{"compound": "BiNa₂O₆Ta", "space_group": "R3, rhombohedral", "system": "Pb at the Na position (site 2 of 2), site fraction 1/8", "method": "rSCAN", "remark": "doubtful: it includes the strain energy of another functional's geometry", "substitution energy [eV]": 1.12}
{"compound": "BaScAuTe3", "space_group": "Cmcm", "system": "(110) surface, 8.3 Å film", "method": "GGA-PBEsol", "mean distance to the nearest neighbour [Å]": 2.828, "distance between the film's outermost nuclei [Å]": 6.918, "shortest distance between two atoms [Å]": 2.635}
{"compound": "SiSn", "space_group": "P4322", "method": "MACE-MPA-0 (machine-learned potential)", "volume [Å³ per atom]": 27.4}
{"compound": "Br₅K₂Sb", "space_group": "C2, monoclinic", "system": "(001) face, d_slab = 15.7 Å", "method": "HISS", "calculated band gap [eV]": 2.43}
{"compound": "PdSe₃Si", "space_group": "C2/m, monoclinic", "method": "mTASK", "onset of strong absorption (10 per μm) [eV]": 2.191, "reflectance at 589 nm [%]": 29.60, "refractive index at 589 nm": 3.358, "extinction coefficient at 589 nm": 0.295, "refractive index at 193 nm": 2.588, "extinction coefficient at 193 nm": 1.289}
{"compound": "NbMn2S6", "space_group": "C2/m", "system": "sheet, 2 layers", "method": "DFT-LDA", "work function [eV]": 5.76}
{"compound": "CaMg₆O₈Zn", "space_group": "P4/mmm, tetragonal", "system": "neutral Mg-site vacancy (site 3 of 3), 32-atom supercell, referenced to the pure elements", "method": "optB88-vdW", "remark": "doubtful: it includes the strain energy of another functional's geometry", "formation energy [eV]": 8.10}
{"compound": "CoGaSc₂", "space_group": "P4/mmm, tetragonal", "system": "neutral Ga-site vacancy, supercell of 32 atoms", "method": "HSE03", "density of states within about 0.4 eV of the Fermi level [states/eV per atom]": 0.387, "spin polarisation near the Fermi level [%]": 20.01, "net spin moment of the cell [μB]": 7.506, "largest spin moment on one atom [μB]": 1.766}
{"compound": "AgF₆Te", "space_group": "Fm3̄m, cubic", "system": "neutral F-site vacancy, 32-atom supercell, referenced to the pure elements", "method": "r²SCAN-L", "remark": "doubtful: it includes the strain energy of another functional's geometry", "formation energy [eV]": 1.75}
{"compound": "As₂CuPdSr₂", "space_group": "P6̄m2, hexagonal", "system": "(112̄0) face, d_slab = 8.4 Å", "method": "r²SCAN", "mean distance to the nearest neighbour [Å]": 2.614, "distance between the film's outermost nuclei [Å]": 6.680, "shortest distance between two atoms [Å]": 2.325}
{"compound": "Pt8Ge", "space_group": "I4/mmm", "method": "r²SCAN", "lattice constant a [Å]": 8.290, "lattice constant c [Å]": 3.982, "density [g/cm³]": 19.82, "mean distance to the nearest neighbour [Å]": 2.725, "shortest distance between two atoms [Å]": 2.717}
{"compound": "AlMg₃Y₃Zn₂", "space_group": "P31m, trigonal", "system": "neutral Zn-site vacancy, supercell of 27 atoms", "method": "HSE", "density of states within about 0.4 eV of the Fermi level [states/eV per atom]": 0.555}